With r2SCAN with hybrid band edges, we obtain for Ge with an a-Hf<sub>0.6</sub>Sc<sub>0.4</sub>O<sub>1.8</sub> overlayer (remark: a learned potential made the glass; this method failed its lab check) an electron barrier of 2.733 eV and a hole barrier of 2.723 eV. Calculations on Ag(111) on ZrO2(001) (tetragonal zirconia structure) with r2SCAN+rVV10 with HSE06 band edges yield an electron barrier of 1.00 eV. Calculations on tetragonal ZrO<sub>2</sub>(001) covered by V<sub>2</sub>GaC(0001) with r2SCAN+rVV10 with HSE06 band edges (remark: this method failed a lab check: a barrier's change between two metals on one substrate) yield an electron barrier of 0.88 eV and a hole barrier of 4.81 eV. Calculations on Rh2Si on 6H-SiC(0001) with r2SCAN with HSE06 band edges (remark: this method failed its lab check) yield an electron barrier of 1.14 eV and a hole barrier of 1.77 eV. Calculations on PtP<sub>2</sub>(100) covered by BaNb<sub>7</sub>O<sub>9</sub>(001) with r2SCAN+rVV10 with HSE06 band edges (remark: this method failed a lab check: a barrier's change between two metals on one substrate) yield an electron barrier of 0.92 eV and a hole barrier of 0.84 eV. Calculations on the Ge(110)/ScIr<sub>2</sub> interface with r2SCAN with HSE06 band edges (remark: this method failed its lab check) yield an electron barrier of 0.66 eV and a hole barrier of -0.01 eV. Calculations on 1L MoSi<sub>2</sub>N<sub>4</sub>/Rh(110) with r2SCAN+rVV10 with HSE06 band edges (remark: this method failed a lab check: a barrier's change between two contacts, against spectra) yield an electron barrier of 0.204 eV and a hole barrier of 2.173 eV. Calculations on monolayer α-In2Se3 (tetrahedral In down) on Ta2Se with r2SCAN+rVV10 with HSE06 band edges (remark: this method failed a lab check: a barrier's change between two contacts, against spectra) yield an electron barrier of 0.119 eV and a hole barrier of 1.418 eV. With r2SCAN with HSE06 band edges, we obtain for the Ge(110)/PdSn interface (remark: this method failed its lab check) an electron barrier of 0.63 eV and a hole barrier of 0.02 eV. With r2SCAN+rVV10 with HSE06 band edges, we obtain for Ni(001) on a BaO(110) substrate an electron barrier of 0.72 eV. With r2SCAN+rVV10 with HSE06 band edges, we obtain for Ba<sub>2</sub>TiO<sub>4</sub>(001) covered by TiN(100) (remark: this method failed a lab check: a barrier's change between two metals on one substrate) an electron barrier of 1.83 eV and a hole barrier of 3.93 eV. Calculations on the ZnSe(110)/CoSi interface with r2SCAN with HSE06 band edges (remark: this method failed a lab check: a barrier's change between two contacts on one III–V crystal; this method failed a lab check: a barrier's change between two nitrides or other such compounds on Si or Ge) yield an electron barrier of 0.97 eV and a hole barrier of 1.32 eV.